Calculated properties

Task: estimate the SCAN+rVV10 result for cesium rubidium potassium oxide (CsRbK2O4) in No. 5.
Answer: volume per atom 21.2 Å³ per atom

Q: What does r2SCAN+SOC give for Sr4LaZn intermetallic in No. 123?
A: The volume per atom is 43.3 Å³ per atom.